Q: What does SCAN give for Na3VAs2Cl2 (Fmm2) (at 2 GPa)?
A: The calculated smallest direct gap is 0.605 eV.

Q: What does PBE give for ScNbSb2Cl2 (P-6m2)?
A: The density of states within about 0.2 eV of the Fermi level is 0.759 states/eV per atom.

Q: What does PBE give for In7GaAsSb7 (R3m) (-1.2% uniaxial strain along [0001])?
A: The lattice constant a is 4.638 Å, the lattice constant c is 89.38 Å, the density is 5.386 g/cm³, the mean distance to the nearest neighbour is 2.797 Å, the shortest distance from Ga to its first shell of neighbours is 2.692 Å and the longest distance from Ga to its first shell of neighbours is 2.781 Å.

Q: What does HSE03 give for Pb5STe4 (I4/mmm)?
A: The calculated band gap is 0.6 eV.

Q: What does MACE-MPA-0 (machine-learned potential) give for Ni4Bi3Sb (P-6m2)?
A: The shear modulus (Hill average) is 45.57 GPa, the Young's modulus (Hill average) is 117.3 GPa, the elastic constant C11 is 144.7 GPa, the elastic constant C12 is 70.53 GPa, the elastic constant C13 is 62.80 GPa and the elastic constant C33 is 143.8 GPa.

Q: What does PBEsol give for Zr4TaC5 (I4/mmm) (uniaxial strain ε = +1.6% along [100])?
A: The volume is 12 Å³/atom.

Task: estimate the PET-OMat-S (machine-learned potential) result for ScGe2SbSe5 (P3m1) (remark: doubtful: it includes the strain energy of another functional's geometry).
Answer: formation energy -0.6 eV/atom

Q: What does Stillinger-Weber (force field) give for ZnSe (zinc selenide) (P63mc) (keeping the ZnS lattice)?
A: The elastic constant C44 is 66.16 GPa.

Q: What does r2SCAN+rVV10 give for RuWO5 (I4mm)?
A: The net magnetic moment is 0.2 μB/atom.

Task: estimate the GFN1-xTB (tight binding) result for Ga2PAs (P3m1) (on the lattice of In2PAs) (remark: without LO-TO splitting).
Answer: highest zone-center phonon frequency 257 cm-1

Q: What does r2SCAN give for TaSnC2 (P-4m2)?
A: The calculated band gap is 0.0 eV.

Q: What does PET-OMat-S (machine-learned potential) give for RuCoNi2Al4 (R-3m) ((0001) in-plane biaxial strain of -0.8%)?
A: The volume is 12 Å³/atom.